Calculated properties

- tetragonal K$_{2}$NpF$_{8}$ (I4/mmm, tetragonal): r2SCAN meta-GGA ΔE$_{f}$ -3.2 eV per atom